{"formula": "rock salt AlN with Yb on 33.3% of the cation sites", "case": "stress-free, one quasi-random Al32Yb16N48 cell", "xc": "r²SCAN+rVV10", "Bader charge of Al (average) [e]": 2.50, "Bader charge of Yb (average) [e]": 1.93, "Bader charge of N (average) [e]": -2.31}
{"formula": "gaseous TaO2Cl⁻", "case": "doublet, anion of: chlorodioxotantalum", "xc": "ωB97X-D3(BJ)", "zero point energy (ZPE) [eV]": 0.168}
{"formula": "o-Hf0.5Zr0.5O2(100)/a-SiO2 heterostructure", "case": "O atom (bonded to 1 Si at 1.61 Å, 1 Zr at 2.07 Å and 1 Hf at 2.46 Å; 0.5 Å from the defect's centre; 0.1 Å into the orthorhombic Hf0.5Zr0.5O2 from the interface) at an O vacancy (charge +2; 0.3 Å into the orthorhombic Hf0.5Zr0.5O2 from the interface) in a stack", "xc": "PBEsol ΔSCF on HSE06 geometries", "remark": "atoms' shifts narrowly missed their lab check; one small model of the interface; the alloy is an ordered stand-in; includes a wider rearrangement of the stack; atoms move off their sites; the defect has rebonded away from its first site; not converged with the cell's size", "change in the same atom's O 1s binding energy on introducing the defect [eV]": 0.81, "O 1s binding-energy shift excluding final-state screening, vs. the same atom with no defect [eV]": 0.81}
{"formula": "H-covered Si(001)-2×1, with one C atom just under the site", "case": "reaction SiH4(g) + H* → SiH3* + H2(g) (exchange with a surface group; the molecule's Si atom gives one of its own H atoms to the leaving group, and takes the surface's) at a surface Si atom, 2.36 nm² cell", "xc": "transition-state theory on HSE06-D3(BJ)//r²SCAN+rVV10", "remark": "not checked against measurements", "log10 r (r in s⁻¹ per free site), from the gas phase at 1 Torr and 400 °C": -10.7, "log10 r (r in s⁻¹ per free site), from the gas phase at 1 Torr and 600 °C": -7.0, "log10 r (r in s⁻¹ per free site), from the gas phase at 1 Torr and 800 °C": -4.6, "log10 r (r in s⁻¹ per free site), from the gas phase at 1 Torr and 1000 °C": -3.0, "log10 k_ads→TS (k in s⁻¹) at 400 °C": -3.9, "log10 k_ads→TS (k in s⁻¹) at 600 °C": 0.1}
{"formula": "H-covered diamond(111)", "case": "neutral Ge atom on C's site, cell area 0.88 nm²", "xc": "r²SCAN+rVV10", "remark": "charges from the smooth valence density", "Bader charge of the Ge atom (in the top atomic layer) [e]": 1.47, "Bader charge of the Ge atom (in the second atomic layer) [e]": 1.58, "Bader charge of the Ge atom (in the third atomic layer) [e]": 1.61, "Bader charge of the Ge atom (in the fourth atomic layer) [e]": 1.63, "Bader charge of the Ge atom (in the eighth atomic layer) [e]": 1.64}
{"formula": "180-degree domain wall on (10-10) in R3c-phase LiNbO3", "case": "X-oriented 180° domain wall, biaxially strained by -1% transverse to the polar axis", "xc": "r²SCAN+rVV10", "remark": "not checked against measurements", "ΔP (across the wall) [μC/cm2]": 169.8, "excess length normal to the domain wall [pm]": 0, "largest Bloch-like polar displacement in the wall [Å]": 0.000}
{"formula": "AsH3 adsorbed on bare Si(100), with buckled dimers (p(2×2))", "case": "coverage 0.85 per nm², intact", "xc": "RPBE-D3//r²SCAN+rVV10", "remark": "the same calculation in r2SCAN+rVV10 missed its lab check; at best metastable, as a reacted form is lower in r2SCAN+rVV10", "adsorption energy E_ads (negative = exothermic) [eV]": -0.82}
{"formula": "tetragonal perovskite BTO", "case": "zinc atom occupying a titanium lattice site, using elemental reference phases for the atomic chemical potentials", "xc": "rev-vdW-DF2 with HSE06 band edges", "remark": "the perfect host is probably unstable at 0 K; not checked against measurements", "formation energy for EF in the middle of the band gap [eV]": 6.45, "ground-state defect charge for EF − EV = Eg/2 [e]": -2}
{"formula": "p(2×2)-O/Ir(111) (0.25 ML, fcc hollow)", "case": "surface Ir atom (bonded to O and 9 Ir, and to I of the adsorbate; 1.1 Å below the adsorbate-free surface's top heavy atom; one of 3 alike) beside intact adsorbed HfI4, areal coverage of 0.98 per square nanometer", "xc": "r²SCAN ΔSCF on r²SCAN+rVV10 geometries", "remark": "its lab check passed, but had no case like this; partly dissociated, with a bond stretched by over 18%; at best metastable, as a reacted form is lower; a bond of the surface opens", "BE(Ir 4f7/2) relative to the Fermi edge with single-line experimental calibration [eV]": 60.68, "Ir 4f7/2 relative binding energy (substrate line set to zero) [eV]": -0.13, "initial-state contribution to the substrate-referenced iridium 4f7/2 binding-energy shift [eV]": -0.13, "final-state component of the Ir 4f7/2 CLS (referenced to the substrate line) [eV]": 0.00}
{"formula": "amorphous Ga-Zn oxide (Ga:Zn = 1:1)", "case": "H atom (of a hydroxyl; nearest O at 0.970 and 2.39 Å; its O has Ga at 1.91 Å (which has 5 O), Zn at 1.97 Å (3 O)) at interstitial H (charge -1; as a hydroxyl; nearest metals Ga at 2.4 Å, Zn at 2.4 Å, Zn at 2.7 Å, Zn at 3.1 Å and Zn at 3.2 Å)", "xc": "LAK on r²SCAN geometries", "remark": "such values missed their lab check, which had only other elements; a learned potential made the glass; metals trap two of the electrons, and in HSE06 such forms are almost never as stable as charge +1; includes a lasting rearrangement of the glass", "C_Q(²H) [MHz]": 0.285, "EFG asymmetry parameter η": 0.09}
{"formula": "bare Mo(110) surface", "case": "reaction [C5H4N]* + Hf(NMe2)4 → NMe2* + [C5H4N]Hf(NMe2)3* (Hf(NMe2)4 = tetrakis(dimethylamido)hafnium) at a full inhibitor layer of pyridine (bound by pyridine → C5H4N* + ½ H2; 4.6 per nm²), less one molecule per cell,, surface cell area 1.54 nm²", "xc": "rev-vdW-DF2//r²SCAN+rVV10", "remark": "not checked against measurements; from a constrained structure, not a true saddle", "ΔETS (vs. separated reactants) [eV]": 0.98, "Ea from the adsorbed state [eV]": 1.52}
{"formula": "amorphous Si3N4 with 4.3 × 10¹⁴ F/cm² and 4.3 × 10¹⁴ NH/cm²", "case": "reaction N-H* + HfCp(NMe2)3 → N-Hf(C5H5)(NMe2)2* + HNMe2 (HfCp(NMe2)3 = (cyclopentadienyl)tris(dimethylamido)hafnium), surface cell area 1.16 nm²", "xc": "rev-vdW-DF2//r²SCAN+rVV10", "remark": "not checked against measurements; its edge-sharing tetrahedra may be unusually reactive; one patch of a glass that a learned potential made; the slab has a lower form", "ΔE_rxn (separated reactants → separated products, surface annealed) [eV]": -0.79}
{"formula": "an isolated pair of neutral Ge atoms", "case": "lowest electronic state found, relative to the separate atoms", "xc": "scalar-relativistic ωB97M-V", "remark": "not checked against measurements", "potential energy of interaction with the atoms 0.6 Å apart [eV]": 899.7, "potential energy of interaction with the atoms 0.7 Å apart [eV]": 529.5, "potential energy of interaction with the atoms 0.8 Å apart [eV]": 298.4, "potential energy of interaction with the atoms 0.9 Å apart [eV]": 172.0, "potential energy of interaction with the atoms 1 Å apart [eV]": 103.0, "potential energy of interaction with the atoms 1.1 Å apart [eV]": 63.54}
{"formula": "bare Cu(111)", "case": "band of the symmetric Cu-N stretch of NH bonded to C and two Cu (one mode per cell) at the reacting site after the step aniline → NHPh* + H* (aniline dissociates at a bond to H), 0.9 nm² cell", "xc": "r²SCAN+rVV10", "remark": "not checked against measurements; the product may have lower forms", "surface-normal component of the infrared intensity per cell [km/mol]": 5.0}
{"formula": "polar Pca2₁ Hf0.5Zr0.5O2 containing Ba on 3.12% of cation sites together with compensating O-site vacancies on 1.56% of O sites", "case": "Zr16Hf15BaO63 SQS (one configuration), (001) film, in-plane strain +1% biaxial, single domain, long axis labelled 1, polarization axis labelled 3 with its sense taken from the fluorite parent", "xc": "r²SCAN+rVV10", "remark": "not checked against measurements", "C11 [GPa]": 319, "C22 [GPa]": 356, "C33 [GPa]": 352, "C23 [GPa]": 110, "C13 [GPa]": 91, "C12 [GPa]": 109}
{"formula": "amorphous In-Ga-Zn oxide (In:Ga:Zn = 4:2:3)", "case": "O atom (bonded to 1 In, 1 Ga and 2 Zn; 2.47 Å from the defect) at an O vacancy holding two H (charge 0; as two H on metals; the missing O was bonded to 3 In and 1 Zn; nearest metals Zn at 2.1 Å, In at 2.2 Å, In at 2.3 Å, In at 2.5 Å and Zn at 3.1 Å)", "xc": "r2SCAN meta-GGA", "remark": "not checked against measurements; a learned potential made the glass; with the core hole its sign may differ", "O 1s XPS binding energy shift (initial-state approximation) referenced to the mean of all O sites in the defect-free film [eV]": 0.77, "O 1s binding energy shift in the initial-state approximation, relative to the same atom without the defect [eV]": -0.12}
{"formula": "diamond-cubic germanium", "case": "gallium hopping between interstitial positions, path: the lowest for long-range travel, charge +1", "xc": "r2SCAN meta-GGA", "remark": "this method missed its lab check", "migration volume ΔVm = ∂Em/∂P [Å^3]": 4.8, "rate of change of the diffusion barrier with equibiaxial tensile strain in the (001) plane [meV/%]": -28, "(∂Em/∂ε)_min over orientations, uniaxial stress along [110], tension positive [meV/%]": -53, "max. dE_m/dε over orientations (uniaxial stress ∥ [110], tensile ε > 0) [meV/%]": 26}
{"formula": "gaseous AsClBr2", "case": "name: dibromochloroarsine", "xc": "r²SCAN-D4//ωB97X-D3(BJ)", "remark": "this method's mean absolute error is over its lab check's limit", "ionization energy without geometry relaxation [eV]": 10.02}
{"formula": "quartz (silica)", "sg": "P3221", "case": "pair made of a boron atom occupying a silicon lattice site and a hydrogen interstitial, charge 0, C1 symmetry, local vibrational mode: the 4th highest of 7, a bend or wag of H across its bond to O, in a phonon gap", "xc": "r2SCAN meta-GGA", "remark": "its lab check passed, but had no case like this", "ν_harm [cm^-1]": 991}
{"formula": "Rh4 cluster on Rh(111)", "case": "unreacted adsorbed state", "xc": "r²SCAN+rVV10", "remark": "this method missed its lab check; the slab's magnetism may be an artefact; its magnetic state differs between methods", "energy of the heaped or upright form less the flat-lying form [eV]": 1.40}
{"formula": "first transition state (TS1) along the pathway by which HF breaks the Si–N bond of Si(CH3)3-NHSiH3 (a cluster representing SiCN) in water", "case": "3 further explicit waters, etchant at 1 mol/L, associative path; at this point: Si-F forms", "xc": "ωB97M-V/SMD//B3LYP-D4", "Wiberg bond index of the Si–N bond to the leaving group": 0.52, "IAO charge on the central Si atom [e]": 1.49, "IAO partial charge of the leaving nitrogen atom [e]": -0.92, "Wiberg bond order (WBO) of the forming silicon–fluorine bond": 0.09}
{"formula": "AlN(0001), with NH2 on three in four of the top Al atoms and NH3 on the rest", "case": "reaction N-H* + Mo(NMe2)4 → N-Mo(NMe2)3* + HNMe2 (Mo(NMe2)4 = tetrakis(dimethylamido)molybdenum), 1.00 nm² cell", "xc": "rev-vdW-DF2//r²SCAN+rVV10", "remark": "not checked against measurements; the polar slab has an unscreened field", "ΔE_rxn (separated reactants → separated products, surface annealed) [eV]": -0.14}
{"formula": "splitting of chemisorbed SiCl3I into adsorbed SiCl2I and a chlorine adatom on Si-terminated C54-type TiSi2(111)", "xc": "harmonic transition-state theory on RPBE//rev-vdW-DF2", "log10 of the reverse reaction rate per site in s⁻¹ at unit coverages and 300 °C": 1.4, "log10 of the reactive sticking coefficient at 300 °C": -13.8}
{"formula": "a-In–Ga–Zn–O with cation ratio In:Ga:Zn = 4:1:1", "case": "O atom (bonded to 2 In and 2 Zn; 2.95 Å from the defect) at an O vacancy holding one H (charge +1; as H on metal; the missing O was bonded to 4 In; nearest metals In at 2.0 Å, In at 2.3 Å, In at 2.6 Å, In at 2.6 Å and In at 3.5 Å)", "xc": "LAK on r²SCAN geometries", "remark": "such values missed their lab check; a learned potential made the glass; the sign means little, as η is near 1", "C_Q(¹⁷O) [MHz]": -3.07}
{"formula": "perovskite-type SrSnO3", "case": "0% biaxial strain in the (001) film plane, Pnma symmetry", "xc": "r²SCAN+rVV10", "remark": "not checked against measurements", "effective coordination number of Sn": 6, "maximum tin offset with respect to its site in the ideal structure [Å]": 0.00, "maximum oxygen offset with respect to its site in the ideal structure [Å]": 0.39}
{"formula": "the gas-phase ligand exchange TiI4 + SiH3N(CH3)2 → Ti(N(CH3)2)I3 + SiH3I", "xc": "ωB97X-D3(BJ)", "length of the newly formed Ti–N bond in the first product [Å]": 1.81, "Mayer bond order of the new Ti-N bond in the first product": 1.28, "Hirshfeld charge q(Ti) in the first product [e]": 0.27, "Si-I distance (new bond, second product) [Å]": 2.42, "Mayer bond index for the Si-I bond formed in the second product": 1.14, "Hirshfeld charge on Si in the second product [e]": 0.28}
{"formula": "T′-La2PdO4", "sg": "I4/mmm", "case": "r²SCAN geometry", "xc": "r2SCAN meta-GGA", "remark": "it has a gap, or nearly one, in some functional, so may be no metal", "(ρ₀λ)_a, constant mean free path [×10⁻¹⁶ Ω m²]": 29.6, "ρλ along the c axis at constant λ [×10⁻¹⁶ Ω m²]": 7310, "resistivity × mean free path (constant MFP, based on direction-averaged conductivity) [×10⁻¹⁶ Ω m²]": 44.4}
{"formula": "gas-phase ion-pair formation e⁻ + Sn(tBu)(NMe2)2 → Sn(NMe2)2⁻ + tBu⁺ + e⁻", "xc": "ωB97M-V//ωB97X-D3(BJ)", "remark": "not checked against measurements", "thermodynamic threshold energy at 0 K [eV]": 6.74}
{"formula": "amorphous InGaZnO4 (cooled at 270 K/ps)", "case": "Ga atom (bonded to 4 O; 2.83 Å from the defect) at an O vacancy holding one H (charge +1; as H on metal; the missing O was bonded to 2 In and 2 Zn; nearest metals Zn at 1.8 Å, Zn at 1.8 Å, In at 2.6 Å, In at 2.7 Å and Ga at 2.8 Å)", "xc": "r2SCAN meta-GGA", "remark": "not checked against measurements; a learned potential made the glass; without the cell's charged background, about 0.2 eV higher per unit of positive charge; with the core hole its sign may differ", "Ga 1s XPS binding energy shift (initial-state approximation) referenced to the mean of all Ga sites in the defect-free film [eV]": -0.23, "Ga 1s binding energy shift in the initial-state approximation, relative to the same atom without the defect [eV]": -0.01}
{"formula": "gaseous IrO2I⁺", "case": "doublet, cation of: iododioxoiridium", "xc": "ωB97X-D3(BJ)", "harm. freq. (mode 1/6, ascending) [cm^-1]": 146, "harm. freq. (mode 2/6, ascending) [cm^-1]": 198, "harm. freq. (mode 3/6, ascending) [cm^-1]": 231, "harm. freq. (mode 4/6, ascending) [cm^-1]": 279, "harm. freq. (mode 5/6, ascending) [cm^-1]": 1066, "harm. freq. (mode 6/6, ascending) [cm^-1]": 1125}
{"formula": "gas-phase dissociative electron attachment e⁻ + c-C5F10 → C5F9 (SMILES F[C]1C(F)(F)C(F)(F)C(F)(F)C1(F)F) + F⁻", "case": "parent molecule: decafluorocyclopentane", "xc": "ωB97M-V//ωB97X-D3(BJ)", "remark": "not checked against measurements", "thermodynamic threshold energy at 0 K [eV]": 1.44}
{"formula": "gas-phase dissociative electron attachment e⁻ + TeMe(NCO) → TeMe⁻ + NCO", "xc": "r²SCAN-D4//ωB97X-D3(BJ)", "remark": "not checked against measurements", "thermodynamic threshold energy at 0 K [eV]": 0.85}